Al3Ga2O8 in C2/m, -2% biaxial strain in the (010) plane; DFT-HSE06; density of states within about 0.4 eV of the Fermi level 0.262 states/eV per atom; energy relative to the unstrained cell 9.004 meV/atom; mean in-plane stress, positive in tension -7.638 GPa